Compound & Symmetry & Case & Theory & Remark & Calculated band gap [eV] \\
\hline
HfTiMnRh & P4mm & (110) surface, 6.5 Å film & r2SCAN & doubtful & 0.0 \\
tetragonal TiVMoCo(110) slab & P4mm, #99 & 6.4 Å film & HSE06 & - & 0.0 \\